First-principles data

With DFT-PBEsol, we obtain for Pd$_4$TiSc$_3$ (No. 139) an E$_f$ of -0.77 eV/atom.